Within r2SCAN, a Pb-on-Ga substitution in TiCoPdGa [I-4m2] (substituted fraction x = 1/8) is found to have a density of states within about 0.4 eV of the Fermi level of 0.645 states/eV per atom.

Within HSEsol, Ti5NiSb3 [P6_3/mcm] is found to have a density of states within about 0.4 eV of the Fermi level of 0.441 states/eV per atom.

Within HSE06, a Mg-on-Cu substitution in Cu2GeS2Se [Imm2] (substituted fraction x = 1/10) is found to have a density of states within about 0.4 eV of the Fermi level of 0.088 states/eV per atom.

A neutral Ir-on-Ca antisite (8-fold site) in Ca2Ir2GaSi [P4mm] (24-atom cell) was studied in PBEsol, where its density of states within about 0.4 eV of the Fermi level equals 0.399 states/eV per atom.

Within r2SCAN+SOC, a Cu-on-Rh substitution in V4Rh4Co [I4/mmm] (substituted fraction x = 1/12) is found to have a density of states within about 0.4 eV of the Fermi level of 1.037 states/eV per atom.

A neutral H interstitial in Hf5TaC2 [P3m1] (32-atom cell) was studied in HSE06, where its density of states within about 0.4 eV of the Fermi level equals 0.520 states/eV per atom.

Within BEEF-vdW, Ni substituting for Pt in Sr5Pt2Sn [Fmmm] (1 in 8) is found to have a density of states within about 0.4 eV of the Fermi level of 0.567 states/eV per atom.

Within HISS, Cd substituting for Bi in Sc4C2Bi [R-3m] (1 in 4) is found to have a density of states within about 0.4 eV of the Fermi level of 0.376 states/eV per atom.

WNi2Ru2 [C2/m] was studied in r2SCAN, where its density of states within about 0.4 eV of the Fermi level equals 1.042 states/eV per atom and its energy of mixing from WNi4 and WRu4 in the I4/m structure equals 39.87 meV/atom.

SnIn2GeP4 [Fmm2] was studied in HISS, where its density of states within about 0.4 eV of the Fermi level equals 0.067 states/eV per atom.

Ta10Ge7 [P-31m] was studied in HISS, where its density of states within about 0.4 eV of the Fermi level equals 0.354 states/eV per atom.

Within PBEsol, W substituting for Ti in Ti2PtNiCu2Al2 [P-4m2] (1 in 8) is found to have a density of states within about 0.4 eV of the Fermi level of 0.394 states/eV per atom.

Within LDA, a neutral As monovacancy in Y4GaAsS2 [P2/m] (calculated in a cell of 32 atoms) is found to have a density of states within about 0.4 eV of the Fermi level of 0.400 states/eV per atom.

Within r2SCAN, Hf2NiGeSi [C2/m] is found to have a density of states within about 0.4 eV of the Fermi level of 0.454 states/eV per atom.

TaMo3Ir8Co4 [Cm] was studied in BLYP, where its density of states within about 0.4 eV of the Fermi level equals 0.761 states/eV per atom.

ZrCuSn [P-6m2] was studied in r2SCAN, where its density of states within about 0.4 eV of the Fermi level equals 0.419 states/eV per atom.